DFT results

formula	space group	system	functional	remark	result
Nb2Ta2Ti	C2/m	(110) face, film 4.3 angstroms in thickness	r2SCAN	-	electron work function 4.08 eV
TiCeGe	P4/nmm	(001) face, film 15.5 angstroms in thickness	PBEsol	-	γ_surf 0.80 J m-2
RhTa5	Cmmm	(010) face, film 6.8 angstroms in thickness	MS-PBEl	-	electron work function 4.66 eV
GaAgLa6	I4/mmm	(100) face, film 8.0 angstroms in thickness	HSEsol	-	density of states N(E) averaged over approximately EF ± 0.2 eV 0.861 states/eV per atom
magnesium aluminum oxide spinel	-	Mo at the Al position (MoAl), 1 in every 16 substituted	BLYP	-	computed energy gap between occupied and unoccupied states 1.711 eV
CuPdPt2Sc4	R-3m	-	r2SCAN	-	a-axis lattice constant 4.627 Å; cell parameter along the c axis 22.69 Å
ordered Cd0.5Zn0.5S0.625Te0.375	P3m1	neutral vacancy on the Zn sublattice (VZn) (next to 4 Te), 48-atom simulation cell, with respect to the elemental phases	MACE-MPA-0 (machine-learned potential)	-	formation energy 1.41 eV
RhMo2Ta3	P4/mmm	(110) face, film 9.1 angstroms in thickness	MACE-MPA-0 (machine-learned potential)	-	γ_surf 2.50 J m-2
Cu4Au2Pt3	C2/m	(100) face, film 4.0 angstroms in thickness	r2SCAN	-	mean distance to the closest neighbouring atom 2.569 Å; distance between the top and bottom atomic planes of the slab 2.779 Å; closest atom–atom distance 2.509 Å
PdNi2PtGe2Si2	I4mm	-	PET-OMat-S (machine-learned potential)	-	vt (polycrystal) 2.187 km/s; θD from elastic constants 304.0 K
Al2Co3Ta	P4/mmm	-	LDA (VWN)	doubtful: the average over energy may be far from the value at the Fermi level itself, and can even change the other way	density of states N(E) averaged over approximately EF ± 0.4 eV 0.587 states/eV per atom
IrCoCuSi	F-43m	neutral Cu-on-Ir antisite, 32-atom cell	PBEsol	-	density of states N(E) averaged over approximately EF ± 0.4 eV 0.640 states/eV per atom